First-principles data

r2SCAN+rVV10 predicts that SbInSeTe2 (R3m) has an orientationally averaged effective hole mass (harmonic average) of 0.352 m_0.
DFT (r2SCAN) gives CoGaAl2 (Cmcm) (-2% biaxial strain in the (010) plane) a lattice parameter a of 2.968 Å, a length of lattice vector b of 9.308 Å, a unit cell dimension c of 7.790 Å, a crystallographic density Dx of 5.636 g cm⁻³, a mean distance to the closest neighbouring atom of 2.426 Å and a shortest Al–neighbor distance in the first coordination shell of 2.406 Å.